1. TaW$_2$N$_3$ (Cm, No. 8): HISS+SOC electronic density of states near the Fermi level (within about 0.2 eV) 0.366 states/eV per atom
2. Ti$_3$C$_2$N (I4/mmm, No. 139), lattice fixed to that of Zr$_3$C$_2$N: optB86b-vdW electronic density of states near the Fermi level (within about 0.2 eV) 0.376 states/eV per atom
3. NbAu4 (I4/m), -2.4% uniaxial strain along [001]: WC electronic density of states near the Fermi level (within about 0.2 eV) 0.993 states/eV per atom
4. Hf$_2$MoTiN$_2$ (Amm2, No. 38): DFT-PBEsol electronic density of states near the Fermi level (within about 0.2 eV) 0.539 states/eV per atom, ħω_p (directional average) 3.550 eV, ρ × λ (directional average) 14.78 10⁻¹⁶ Ω m²